Computed values

Crystal  Symmetry  System  Method  Remark  Result
MnRhTe  -  (110) film, roughly 11 angstroms thick, using the ordered phase's crystallographic axes, outermost manganese atoms replaced by cadmium  DFT (PBEsol)  -  mean density of states in a window of roughly ±0.2 eV centred on EF 0.529 states/eV per atom; spin polarisation in the vicinity of the Fermi level 57.78 %; maximum local spin moment 3.659 Bohr magnetons
Ni8Sn2Sb  Immm  (001) surface, 16.4 Å film  HSE06 hybrid DFT  -  mean density of states in a window of roughly ±0.2 eV centred on EF 0.404 states/eV per atom
BaLa2O2(100) surface  I4/mmm  d_slab = 8.3 Å  DFT (PBEsol)  -  mean density of states in a window of roughly ±0.2 eV centred on EF 0.988 states/eV per atom
AuCu4(010) surface  Immm  d_slab = 3.5 Å  r2SCAN+D4  doubtful  mean density of states in a window of roughly ±0.2 eV centred on EF 0.314 states/eV per atom
CTi4(10-11) surface  R-3m  d_slab = 5.1 Å  r2SCAN meta-GGA  -  mean density of states in a window of roughly ±0.2 eV centred on EF 1.035 states/eV per atom
In2La3Zn(110) surface  P4/mmm  d_slab = 10.6 Å  HSE06 hybrid DFT  -  mean density of states in a window of roughly ±0.2 eV centred on EF 0.610 states/eV per atom
Ni3Rh(100) surface  Pmmn  d_slab = 8.2 Å  r2SCAN meta-GGA  -  mean density of states in a window of roughly ±0.2 eV centred on EF 1.176 states/eV per atom; spin polarisation in the vicinity of the Fermi level -75.25 %; maximum local spin moment 0.994 Bohr magnetons
RhZn4Zr5(110) surface  P4/mmm  d_slab = 9.4 Å  HSE06 hybrid DFT  -  mean density of states in a window of roughly ±0.2 eV centred on EF 0.625 states/eV per atom
Ag4Cu(110) surface  P4/mmm  d_slab = 8.0 Å  DFT-LDA  doubtful  mean density of states in a window of roughly ±0.2 eV centred on EF 0.270 states/eV per atom
Al3Au4(110) surface  I4/mmm  d_slab = 12.2 Å  r2SCAN+SOC  doubtful  mean density of states in a window of roughly ±0.2 eV centred on EF 0.296 states/eV per atom
Rh2Ta(001) surface  Cmcm  d_slab = 7.8 Å  HSE06 hybrid DFT  -  mean density of states in a window of roughly ±0.2 eV centred on EF 0.505 states/eV per atom
TaCoNiSi3  R3m  (11-20) surface, 9.6 Å film  DFT-LDA  -  mean density of states in a window of roughly ±0.2 eV centred on EF 0.387 states/eV per atom